Computed values

a photodiode's simulation (drift-diffusion, with HSE06's gap and AMSET on r2SCAN's bands) gives CdSnO$_{3}$ (space group Pnma) a photodiode cut-off frequency of 10.02 GHz, a bandwidth × quantum efficiency of 10.02 GHz, a saturation photocurrent density of 2096.0 A/cm² and a quantum efficiency η at λ = 193 nm of 100 %.
a photodiode's simulation (drift-diffusion, with HSE06's gap and AMSET on r2SCAN's bands) predicts that Ra3Sc2O5I2 (space group I4/mmm) has a photodiode cut-off frequency of 1.56 GHz, a bandwidth × quantum efficiency of 1.56 GHz, a saturation photocurrent density of 188.3 A/cm² and a quantum efficiency η at λ = 193 nm of 100 %.
a photodiode's simulation (drift-diffusion, with G0W0's gap and AMSET on r2SCAN's bands) predicts that BaSr$_{2}$O$_{3}$ (space group P-3m1) (wavelength: 248, thickness: 2000, diameter: 80, bias: 5, gap: G0W0, bands: semilocal) has a photodiode cut-off frequency of 2.53 GHz, a quantum efficiency η at λ = 248 nm of 100 %, a bandwidth × quantum efficiency of 2.53 GHz and a saturation photocurrent density of 491.0 A/cm².
a photodiode's simulation (drift-diffusion, with HSE06's gap and carriers and r2SCAN's spectrum) predicts that MgHgTe$_{2}$ (space group R3m) (wavelength: 355, thickness: 2000, diameter: 80, bias: 5, gap: HSE06, bands: hse06) has a photodiode cut-off frequency of 8.79 GHz, a quantum efficiency η at λ = 355 nm of 100 %, a bandwidth × quantum efficiency of 8.79 GHz and a saturation photocurrent density of 771.4 A/cm².